First-principles data

Crystal	Symmetry	System	Functional	Remark	Formation energy [eV/atom]
Al5 As2 Ga1 P1 Sb3	Pm, monoclinic	-	DFT-LDA	-	-0.3
ordered Sr3Mg0.5Cd0.5IrO6	R32, rhombohedral	-	r²SCAN	doubtful: it includes the strain energy of another functional's geometry	-2.3
SnP	I4mm	-	GGA-PBEsol	-	-0.1
Al1 In1 S3	Cc, monoclinic	-	PBE+D3(BJ)	doubtful: it includes the strain energy of another functional's geometry	-0.9
ordered FeSe0.5Te0.5	P4/nmm, tetragonal	free-standing 2D crystal, 1-layer-thick film	PBE+D3(BJ)	-	0.0
Al1 F10 Fe1 Ga1 Mn1	Cm, monoclinic	-	r2SCAN+rVV10	-	-3.1
Sb1 Sc1 Se1 Te2	R3m, rhombohedral	-	PET-OMAD-S (machine-learned potential)	doubtful: it includes the strain energy of another functional's geometry	-0.8
ordered Zr2In0.5Ga0.5	P-6m2, hexagonal	-	DFT-LDA	-	-0.4